First-principles data

r2SCAN meta-GGA predicts that CuSc₅S₈ [F4̄3m] has a r2SCAN-BTE phonon thermal conductivity at room temperature, maximised over all directions of 4.22 W/(m·K).